Calculated properties

crystal & space group & system & functional & remark & result \\
\hline
electron-induced dipolar dissociation of gaseous SiFI3 into F⁻ and SiI3⁺ & - & - & CCSD(T)//ωB97X-D3(BJ) & not checked against measurements & E$_{th}$ (thermochemical, 0 K) 10.02 eV \\
amorphous oxide of Ga and Zn in the atomic ratio 1:2 & - & O atom (bonded to 4 Zn at 1.94 to 2.19 Å), defect-free quenched configuration #2 & LAK on r²SCAN geometries & such values missed their lab check; a learned potential made the glass; the sign means little, as η is near 1 & ¹⁷O quadrupole coupling constant (C_Q) 2.81 MHz \\
amorphous SiBCN with 8 at.% H (Si$_{28}$B$_{24}$N$_{54}$C$_{8}$H$_{10}$ model) & - & reaction Si-C + HBr → Si-Br + H-C of one molecule with one Si-C bond, lowest value found among bonds of this type & PBE0-D3(BJ) on r²SCAN+rVV10 geometries & the same calculation in r2SCAN+rVV10 missed its lab check on reaction energies; the glass is a bond-switching model; this glass's gap and easiest reactions may be those of defects; the attacked bond doesn't fully break & energy of reaction from the separated gas molecule and glass, negative when energetically favored -2.86 eV \\
gas-phase dissociation Mo(O2CH)2⁻ (rearranged) → Mo(O2CH) + O2CH⁻ & - & - & ωB97M-V//ωB97X-D3(BJ) & not checked against measurements; a ground state's spin is unsure & 0 K dissociation energy 2.59 eV \\
Ru & Fm-3m & Pt on Ru's site at the intrinsic stacking fault on (111), relative to its site in the bulk & r²SCAN (VASP) & not checked against measurements & E$_{seg}$ (hexagonal stacking, 1.1 Å from the fault midplane) 0.450 eV; segregation energy in a cubic-stacked layer 3.2 Å from the fault centre 0.108 eV; segregation energy in a cubic-stacked layer 5.4 Å from the fault centre -0.028 eV; segregation energy in a cubic-stacked layer 9.8 Å from the fault centre -0.016 eV \\
c-elemental silicon & - & single vacancy next to a fluorine interstitial, most favourable atomic arrangement for each defect charge & HSE & - & defect relaxation volume for q = 0 -5.4 Å3; minimum dE_f/dε over defect orientations for biaxial tensile strain in the (001) plane, charge state 0 -21 meV/%; (dE_f/dε_∥)_max over orientations, (001) biaxial strain, tension positive, q = 0 165 meV/%; strain sensitivity of the defect formation energy under [110] uniaxial tensile stress, signed minimum over orientations (q = 0) -35 meV/%; maximum ∂E$_{form}$/∂ε over orientations, uniaxial tension along [110] with lateral relaxation, charge state 0 187 meV/% \\
gaseous BBr2I⁻ & - & doublet, anion of: dibromoiodoborane & ωB97X-D3(BJ) & - & harmonic vibrational wavenumber (mode 1 of 6, in increasing order) 111 cm-1; harmonic vibrational wavenumber (mode 2 of 6, in increasing order) 118 cm-1; harmonic vibrational wavenumber (mode 3 of 6, in increasing order) 183 cm-1; harmonic vibrational wavenumber (mode 4 of 6, in increasing order) 382 cm-1; harmonic vibrational wavenumber (mode 5 of 6, in increasing order) 600 cm-1; harmonic vibrational wavenumber (mode 6 of 6, in increasing order) 642 cm-1 \\
Ga-for-Zn substitution at the (10-10) 180° domain wall of wurtzite-structure ZnO & - & zigzag IDB*, defect charge +1 e, 1 defect/101 Å² of domain wall, wall constrained to stay flat while moving & PBEsol on r²SCAN+rVV10 geometries & not checked against measurements; uncorrected for its images' field, which can attract the wall & energy barrier for the domain wall to step through the defect in the easier direction 1.336 eV; ΔE‡ of the domain-wall step through the defect, harder direction 1.463 eV; overall barrier to wall passage through the defect, lower-barrier direction 1.547 eV; ΔE$_{barrier}$ for the DW to pass the defect, overall, harder direction 1.560 eV \\